Calculated properties

MS-B86bl predicts that Zr$_2$TaVN$_4$ in No. 156 (remark: doubtful: the average over energy may be far from the value at the Fermi level itself, and can even change the other way) has a density of states within about 0.2 eV of the Fermi energy of 0.404 states/eV per atom. DFT-HSE06 gives Mg3Hg2ZnTe6 in P3m1 a calculated min. direct gap of 1.002 eV.